With PBEsol on HSE06 geometries, we obtain for a tungsten atom occupying a hafnium lattice site (W$_{Hf}$) in monoclinic HfO$_2$ (space group P2$_1$/c) (charge -2, spin 1, about C1 symmetry, nucleus: Hf with 7 O at 2.04 to 2.25 Å, 3.45 Å from the atom with the most spin) (remark: hardly checked against measurements for such a metal; this charge is never the stable one; the isotropic part lacks core polarization) an A$_{iso}$(¹⁷⁷Hf) of 15.7 MHz and a ¹⁷⁷Hf anisotropic hyperfine parameter b (A∥ = a + 2b) of 0.30 MHz.
With DFT (r2SCAN), we obtain for the Σ19 (532)[-111] symmetric tilt grain boundary in bcc W a minimum W-W distance of 2.53 Å.
With r2SCAN molecular dynamics, we obtain for the recoil ejection of Cu from the surface of pristine Cu(111) after an uptake of 13.7 H atoms nm⁻² (kick along the outward normal to the Cu atom, which has 9 Cu-Cu and 3 Cu-H bonds to the surface and lies 0.79 Å below the highest atom, 0.66 nm² cell at 0 K, one trajectory after a recoil of 5.653 eV) a kinetic energy of the copper atom's motion normal to the surface at 130.55 fs into the trajectory of 0.55 eV and a kinetic energy of the copper atom's motion normal to the surface at 174.55 fs into the trajectory of 0.35 eV.
With rev-vdW-DF2 on r2SCAN+rVV10 geometries, we obtain for Pt/1T-PtS$_2$ monolayer with one upper-face S monovacancy (one Pt atom, no substrate) (remark: not checked against measurements) an energy barrier for penetration through the sheet from above, measured from the landing site of 3.64 eV and an out-of-plane diffusion barrier across the sheet from the bottom side, from the landing site of 1.91 eV.